Hf on In's site with added H near the interface of amorphous HfO2 on amorphous In2O3, 3.0 Å into the amorphous In2O3 from interface 1 / r2SCAN meta-GGA (remark: one site in one model; one charge is only metastable; the glass itself may hold the carrier; the same calculation in HSE06 missed its lab check) / transition level above valence band of amorphous In2O3 (+3/+2): -0.46 eV